SG4 predicts that Bi₂AlSe₄ [Pbam, No. 55] has a volume per atom of 24.7 Å^3/atom. PET-MAD-S 1.6 (machine-learned potential) gives SnRhY₂(010) [P2₁/m, No. 11] (3.9 Å thick film) a surface energy of 1.15 J m-2. r²SCAN+rVV10 gives a 2D sheet of InSnS₂Br [P2₁/m, No. 11] (layer number N = 1) an ionisation energy of 6.42 eV. r²SCAN predicts that Li substituting for Ag in Au4Ag [I4/mmm] (1 in 5) has a near-Fermi-level density of states (DOS, window half-width ≈ 0.4 eV) of 0.242 states/eV per atom. PBEsol predicts that ordered PbS₀.₅Se₀.₅ [I4₁/amd, No. 141] has a volume per atom of 27.1 Å^3/atom. r²SCAN predicts that PbGaIO₆(11-20) [P312, No. 149] (5.2 Å thick film) has an ionisation energy of 6.68 eV. r²SCAN+SOC predicts that a neutral Si vacancy (site 1 of 6) in SnSi3C [R3m] (40-atom cell) has a near-Fermi-level density of states (DOS, window half-width ≈ 0.4 eV) of 0.154 states/eV per atom. HSE06 gives C substituting for N (CN) (site 3 of 7) in Al₃GaIn₃N₇ [R3m, No. 160] (1 out of 21) (remark: doubtful) a calculated largest Eg near the Fermi energy of 1.524 eV, a net μ_spin per cell of 0.000 μB and a largest atomic spin magnetic moment of 0.105 μB. HSE06 predicts that CoMoGe(001) [Pnma, No. 62] (3.5 Å thick film) has a calculated VBM–CBM gap of 0.00 eV. r²SCAN gives a neutral P monovacancy (VP) (site 1 of 4) in ordered Ta₀.₇₅Nb₀.₂₅P [Pmm2, No. 25] (32-atom supercell, referenced to the pure elements) a ΔEf of 4.47 eV. PBEsol gives the (101) surface of Fe3Pt2Pd [P4/mmm] (10.4 Å film) a mean nearest-neighbour distance of 2.560 angstrom, a distance between the top and bottom atomic planes of the slab of 9.337 angstrom and a closest atom–atom distance of 2.413 angstrom. HISS gives NiLaGe(11-20) [P6₃/mmc, No. 194] (8.2 Å thick film) a near-Fermi-level density of states (DOS, window half-width ≈ 0.2 eV) of 0.767 states/eV per atom.